| Compound | Symmetry | Theory | Mean distance from Ag to its nearest neighbour [Å] | Mean distance from Au to its nearest neighbour [Å] |
|---|---|---|---|---|
| AgAu3C4N4S4 | Pm | DFT (PBEsol) | 2.084 | 2.006 |